(021) twin grain boundary in monoclinic HfO$_{2}$ | HSE06 hybrid DFT (remark: not checked against measurements) | work of separation of the interface 2.12 J m⁻²
PdSrTl$_{2}$ in Cmcm, r2SCAN structure, axes a < c < b | LAK | ⟨v$_{F}$⟩ 6.69 ×10⁵ m/s